Calculated properties

Within hybrid DFT (HSE06), a Ge substitutional on Si neighboring H at an interstitial site (Ge_Si–H_i) in beta-trisilicon tetranitride (total spin moment of 1 μB in the -2 charge state and 0 μB in the -3 charge state, with a metastable structure in the -2 charge state) (remark: it has rearranged away from the named sites; one charge is never the lowest (negative U); the pair isn't bound at some charges) is found to have a transition level ε(3−/2−) measured from the VBM of 4.55 eV and a transition level ε(3−/2−) measured down from the CBM of 1.22 eV.

interstitial hydrogen in amorphous indium gallium zinc oxide (In:Ga:Zn = 1:4:1) (mean across sites) was studied in HISS + transition-state theory with r2SCAN prefactors (remark: a learned potential made the glass; not checked against measurements; in r2SCAN it would probably ionise first at some sites), where its log10 of the hop rate (s⁻¹) for the lowest-barrier H jump between metal atoms, charge state -1, 100 °C equals -0.4.